r2SCAN with HSE06 band edges run on K₂Na₄Be₂O₅ in P4₂/mnm, tetragonal, H in an interstitial position finished: unpaired electron number in the q = +1 state = 0.00, unpaired electron number in the q = 0 state = 1, unpaired electron number in the q = -1 state = 0.00
r2SCAN+rVV10 with HSE06 band edges run on BiF5 in I4/m, F vacancy, site 8h at 0.1 0.3 0, in equilibrium with the phases into which the crystal would decompose finished: defect formation energy at the valence band maximum (q = +1) = -1.35 eV